DFT results

[DFT-HSE06] tetragonal HgFr2F2Cl2(100) slab [I4/mmm], 7.4 Å film: surface energy γ = 0.17 J/m²
[DFT-r2SCAN] monoclinic FeSbSe(100) slab [P2_1/c], 11.3 Å film: surface energy γ = 1.03 J/m²
[DFT-PBEsol] orthorhombic NbTa2P(010) slab [Cmcm], 4.8 Å film: surface energy γ = 2.76 J/m²
[DFT-PBEsol] orthorhombic In2RhMg(001) slab [Cmcm], 16.8 Å film: surface energy γ = 1.10 J/m²
[PET-OMAD-S+D3(BJ) (machine-learned potential)] Ga3NPAs [Imm2], (100) surface, 5.5 Å film: surface energy γ = 1.15 J/m²
[DFT-r2SCAN] tetragonal Ga4PdSc5(110) slab [P4/mmm], 7.0 Å film: surface energy γ = 1.32 J/m²
[DFT-PBEsol] tetragonal Sc2Ba2Sb2P(100) slab [I4/mmm], 7.4 Å film: surface energy γ = 0.75 J/m²
[DFT-r2SCAN] tetragonal NiPtFeMo(100) slab [I-4m2], 5.4 Å film: surface energy γ = 2.61 J/m²
[AM05] tetragonal Tl2MgSiSe4(100) slab [I-42m], 7.9 Å film: surface energy γ = 0.15 J/m²
[DFT-r2SCAN] Ta6Nb [R-3], (11-20) surface, 12.3 Å film: surface energy γ = 2.87 J/m²
[DFT-r2SCAN] Ta4Ir [I4/m], (100) surface, 7.1 Å film: surface energy γ = 2.85 J/m²
[DFT-r2SCAN] orthorhombic Ni3Y2(110) slab [Cmce], 6.6 Å film: surface energy γ = 1.59 J/m²
[DFT-HSE06] orthorhombic Ac2CsF7(100) slab [Cmmm], 15.5 Å film: surface energy γ = 0.33 J/m²
[BLYP] monoclinic NiPd2Te4(110) slab [C2/m], 7.6 Å film (remark: doubtful: it includes the strain energy of another functional's geometry): surface energy γ = 0.06 J/m²
[SOGGA] tetragonal PdRh2(100) slab [I4/mmm], 5.4 Å film (remark: doubtful: it includes the strain energy of another functional's geometry): surface energy γ = 2.72 J/m²
[PET-OMAD-S (machine-learned potential)] tetragonal Sn6Ir4Zr(001) slab [I-42m], 14.4 Å film: surface energy γ = 1.17 J/m²
[BLYP+D3(BJ)] CsMgBi [P4/nmm], (100) surface, 12.5 Å film (remark: doubtful: it includes the strain energy of another functional's geometry): surface energy γ = 0.61 J/m²
[DFT-r2SCAN] monoclinic GaPd2Ca2(010) slab [C2/c], 11.3 Å film: surface energy γ = 1.08 J/m²
[PET-MAD-S 1.6 (machine-learned potential)] AuAl [P4/nmm], (001) surface, 5.3 Å film: surface energy γ = 0.68 J/m²
[rev-vdW-DF2] tetragonal CuCsF3(100) slab [I4/mcm], 12.9 Å film (remark: doubtful: it includes the strain energy of another functional's geometry): surface energy γ = 0.37 J/m²
[DFT-r2SCAN] orthorhombic GaZn2LaGe(010) slab [Imm2], 4.3 Å film: surface energy γ = 1.04 J/m²
[r2SCAN+SOC] orthorhombic PtRb2Te2(100) slab [Immm], 10.0 Å film: surface energy γ = 0.70 J/m²
[HSE03] La2AsTe [P4/mmm], (110) surface, 9.4 Å film (remark: doubtful: it includes the strain energy of another functional's geometry): surface energy γ = 0.45 J/m²
[DFT-PBEsol] Ag(311) slab, 15.9 Å film: surface energy γ = 1.20 J/m² [expt.: Ag (Fm-3m): mean surface energy 1.14 J/m²]
[SCAN+rVV10] cubic SnInAu(110) slab [F-43m], 7.0 Å film (remark: doubtful: it includes the strain energy of another functional's geometry): surface energy γ = 0.76 J/m²
[DFT (LDA)] La6InSn2 [P-62m], (10-10) surface, 15.0 Å film (remark: doubtful: it includes the strain energy of another functional's geometry): surface energy γ = 0.95 J/m²
[DFT-r2SCAN] tetragonal Zn2PdZr3(110) slab [P4/mmm], 9.4 Å film: surface energy γ = 1.74 J/m²
[MACE-MPA-0 (machine-learned potential)] monoclinic In3Rh2La2(100) slab [C2/m], 14.1 Å film: surface energy γ = 0.84 J/m²
[DFT-PBEsol] tetragonal RuSrPF(100) slab [P4/nmm], 6.0 Å film: surface energy γ = 1.39 J/m²
[r2SCAN+D3(BJ)] orthorhombic CdCa2O3(001) slab [Immm], 20.0 Å film: surface energy γ = 1.87 J/m²
[DFT-HSE06] tetragonal GaZnIr2(110) slab [P4/mmm], 12.7 Å film (remark: doubtful: it includes the strain energy of another functional's geometry): surface energy γ = 2.12 J/m²
[PET-OMat-S (machine-learned potential)] hexagonal Pt2Te(0001) slab [P6_3/mmc], 13.0 Å film: surface energy γ = 1.75 J/m²